Simulation summary

r2SCAN molecular dynamics gives one impact of a neutral 50 eV Ar atom on bare α-quartz SiO2(0001), closed by siloxane bridges (incident along the normal, aimed at a point 0.1 Å from the highest Si atom, on a line that passes 1.57 Å from O at the top and 1.51 Å from O 0.1 Å below the top, slab at 0 K, depths below the host's highest atom, negative above it) (remark: one trajectory, not a mean) an E_kin,proj(t = 0.8 fs) of 50.02 eV, an E_kin,proj(t = 5 fs) of 49.85 eV, an E_kin,proj(t = 9.2 fs) of 48.37 eV, an E_kin,proj(t = 13.6 fs) of 40.76 eV, an E_kin,proj(t = 18.9 fs) of 9.52 eV and an E_kin,proj(t = 20.1 fs) of 4.12 eV.